RPBE on rescaled r2SCAN geometries gives a free-standing wire, 0.64 nm across and running along [100], of cubic Rh in #225 (periodic cell containing 9 atoms) (remark: functionals differ widely on its moments) a maximum atomic magnetic moment of 0.68 Bohr magnetons, a minimum atomic magnetic moment m_min (negative when opposite to the largest moment) of 0.41 Bohr magnetons and a net magnetic moment per 9-atom cell (sum of atomic moments) of 4.83 Bohr magnetons.